First-principles data

* silver scandium fluoride AgScF4 (I4/mcm): r2SCAN meta-GGA volumetric mass density 5.00 g/cm^3, cohesion energy 4.92 eV atom⁻¹
* cesium thallium iodide CsTlI4 (I-4): DFT (PBE) volumetric mass density 4.23 g/cm^3, cohesion energy 2.07 eV atom⁻¹
* rubidium potassium yttrium bromide Rb2KYBr6 (P42/m): r2SCAN+rVV10 volumetric mass density 3.82 g/cm^3, cohesion energy 3.68 eV atom⁻¹
* manganese gallium fluoride MnGa2F8 (P-1): r2SCAN+rVV10 volumetric mass density 4.22 g/cm^3, decomposition energy (negative if stable) 50 meV/atom, cohesion energy 4.40 eV atom⁻¹
* thallium manganese rhodium selenide TlMnRhSe3 (R3m): r2SCAN meta-GGA volumetric mass density 7.06 g/cm^3, decomposition energy (negative if stable) 27 meV/atom, cohesion energy 3.68 eV atom⁻¹
* Ac2Ti3Si2O13 (Pm): r2SCAN meta-GGA volumetric mass density 5.79 g/cm^3, cohesion energy 6.73 eV atom⁻¹
* tantalum beryllium carbide TaBe2C2 (P-3m1): r2SCAN meta-GGA volumetric mass density 8.66 g/cm^3, decomposition energy (negative if stable) 62 meV/atom, cohesion energy 6.54 eV atom⁻¹, DOS at EF 0.19 per eV per atom
* LiNbO3-type lead nickelate: DFT (PBE) volumetric mass density 8.74 g/cm^3, decomposition energy (negative if stable) 88 meV/atom, cohesion energy 4.21 eV atom⁻¹, DOS at EF 0.26 per eV per atom